First-principles data

[r²SCAN] CoAl15Ge16O48 in P312: bulk modulus = 146 GPa
[r²SCAN] Ti2CoNi in P4/mmm: bulk modulus = 167 GPa
[r²SCAN] Pt2PdSi in Cmcm: bulk modulus = 219 GPa
[r²SCAN] ZrGeTe3 in Pnma: bulk modulus = 15 GPa